compound; symmetry; system; functional; result
rhombohedral MnPbLi₂Cl₆; R3̄; -; GGA-PBEsol; formation energy per atom -1.41 eV per atom
orthorhombic GaIrYLa(010) slab; Amm2; d_slab = 4.2 Å; HSE; N(E) within ~0.2 eV of EF 0.534 states/eV per atom
AgGa6Sn; P4/mmm; neutral Ga vacancy (next to 2 Ag, 8 Ga and 2 Sn), 32-atom cell; r2SCAN+rVV10; N(E) within ~0.4 eV of EF 0.395 states/eV per atom
NaAgC2; P4/mmm; (110) surface, 10.5 Å film; PBEsol+D3; ionization energy 5.46 eV